First-principles data

cassiterite (SnO₂), defect pair of F replacing O and N replacing O, charge 0, atom: Sn with 1 N at 2.00 Å, 4 O at 2.03 to 2.08 Å and 1 F at 2.27 Å, 2.0 Å from the defect by HSE06 ΔSCF on r2SCAN geometries (remark: such values missed their lab check, which had only other elements) => Sn 3d BE shift vs. pristine crystal -0.13 eV